DFT results

[MEAM (force field)] CoCr2 (Fd-3m, no. 227), -0.5% biaxial strain in the (111) plane: lowest optical phonon at the zone centre (negative if imaginary) = 383.5 cm⁻¹
[DFT (PBEsol)] HfNb2Mo3N6 (P312): lowest optical phonon at the zone centre (negative if imaginary) = 151.9 cm⁻¹, resistivity from phonons at 300 K (in the basal plane) = 27.52 μΩ cm, resistivity from phonons at 300 K (along c) = 45.81 μΩ cm, electron-phonon coupling constant λ = 0.806, electrons' mean free path at 300 K = 3.442 nm
[GFN1-xTB (tight binding)] Al2As3Ga (Immm, no. 71): lowest optical phonon at the zone centre (negative if imaginary) = 90.00 cm⁻¹
[DFT (PBEsol)] GePt2SiTi2 (R3m, no. 160): lowest optical phonon at the zone centre (negative if imaginary) = 89.96 cm⁻¹
[MACE-MPA-0 (machine-learned potential)] GaInP6Y4 (Cm, no. 8): lowest optical phonon at the zone centre (negative if imaginary) = 48.34 cm⁻¹
[r2SCAN meta-GGA] Ag2Au (C2/m, no. 12), -2.25% biaxial strain in the (001) plane, other dimensions held: lowest optical phonon at the zone centre (negative if imaginary) = 51.74 cm⁻¹
[r2SCAN meta-GGA] F2HNa3 (Immm, no. 71), +1.6% uniaxial strain along [001], other dimensions held: lowest optical phonon at the zone centre (negative if imaginary) = 154.0 cm⁻¹, mean electronic relative permittivity = 2.088, long-wavelength refractive index (mean over directions) = 1.445
[PET-OMat-S+D3(BJ) (machine-learned potential)] Tl2Ga2Se3Te (R3m), +2.4% biaxial strain in the (0001) plane, other dimensions held: lowest optical phonon at the zone centre (negative if imaginary) = 17.00 cm⁻¹
[r²SCAN+D3(BJ)] Ca2Cl2S (P-3m1, no. 164): lowest optical phonon at the zone centre (negative if imaginary) = 94.44 cm⁻¹
[DFT (PBEsol)] orthorhombic ZnSiN2 (Pna21), +1% biaxial strain in the (001) plane: lowest optical phonon at the zone centre (negative if imaginary) = 139.4 cm⁻¹, mean electronic relative permittivity = 5.224, long-wavelength refractive index (mean over directions) = 2.286; vs observed: ZnSiN2 (Pna21): refractive index = 2.205 (film, at 676.4 nm, along c, TE max guided mode, assumed to be n_z)
[HSE06 hybrid DFT] CuHfPdSi2 (I-4m2, no. 119): lowest optical phonon at the zone centre (negative if imaginary) = 105.3 cm⁻¹
[MACE-MPA-0+D3(BJ) (machine-learned potential)] HfSnPt2Se8 (P2/m), +1.2% uniaxial strain along [100]: lowest optical phonon at the zone centre (negative if imaginary) = -51.58 cm⁻¹
[HSE06 hybrid DFT] Y4InAl (P-6m2), on the lattice of Sc4InAl: lowest optical phonon at the zone centre (negative if imaginary) = 75.15 cm⁻¹
[r²SCAN+D3(BJ)] S3Sn2Te (P-3m1, no. 164), +0.5% biaxial strain in the (0001) plane: lowest optical phonon at the zone centre (negative if imaginary) = 64.26 cm⁻¹
[PET-OMat-S (machine-learned potential)] AlCdIrTi (F-43m, no. 216): lowest optical phonon at the zone centre (negative if imaginary) = 92.29 cm⁻¹, mean lattice thermal conductivity at 300 K = 2.249 W/(m K), mean lattice thermal conductivity at 300 K with a single isotope of each element = 2.268 W/(m K)
[HSE06 hybrid DFT] CuGe2MnY (I-4m2, no. 119), +1.5% uniaxial strain along [110], other dimensions held: lowest optical phonon at the zone centre (negative if imaginary) = 85.06 cm⁻¹
[SevenNet-0+D3(BJ) (machine-learned potential)] Al2N5Sc2Y (R3m, no. 160): lowest optical phonon at the zone centre (negative if imaginary) = 110.5 cm⁻¹
[DFT (PBEsol)] Be2Hg4Se5Te (Cm, no. 8), -4.5% biaxial strain in the (001) plane, other dimensions held: lowest optical phonon at the zone centre (negative if imaginary) = 19.92 cm⁻¹
[SevenNet-0 (machine-learned potential)] InTi2AlSb4 (R3m): lowest optical phonon at the zone centre (negative if imaginary) = 20.60 cm⁻¹
[PET-OMat-S (machine-learned potential)] D03 AlCu3, -1% biaxial strain in the (111) plane: lowest optical phonon at the zone centre (negative if imaginary) = 154.6 cm⁻¹
[DFT (PBEsol)] HgZnSn2Sb4 (I-4), +3% shear strain between [110] and [001]: lowest optical phonon at the zone centre (negative if imaginary) = 30.37 cm⁻¹
[DFT (PBEsol)] chalcopyrite CuGaSe2 (I-42d, no. 122): lowest optical phonon at the zone centre (negative if imaginary) = 63.30 cm⁻¹, mean lattice thermal conductivity at 300 K = 9.737 W/(m K), lattice thermal conductivity across the c axis at 300 K = 9.516 W/(m K), lattice thermal conductivity along the c axis at 300 K = 10.18 W/(m K), mean lattice thermal conductivity at 300 K with a single isotope of each element = 9.851 W/(m K)
[rVV10] SnTe4Ti (P3m1, no. 156), +1.5% biaxial strain in the (0001) plane: lowest optical phonon at the zone centre (negative if imaginary) = 15.29 cm⁻¹
[PET-OMat-S (machine-learned potential)] Cd3Hg2SeTe4 (R3m, no. 160): lowest optical phonon at the zone centre (negative if imaginary) = 17.91 cm⁻¹, mean lattice thermal conductivity at 300 K = 1.359 W/(m K), lattice thermal conductivity across the c axis at 300 K = 1.434 W/(m K), mean lattice thermal conductivity at 300 K with a single isotope of each element = 1.365 W/(m K)